DFT results

[MACE-MPA-0 (machine-learned potential)] tetragonal HfO2, rhodium incorporated on the hafnium sublattice, 1 of 8 replaced: ΔE_sub = 9.69 eV
[DFT-LDA] InSe3Y in R3m: electron effective mass m* = 0.16 mₑ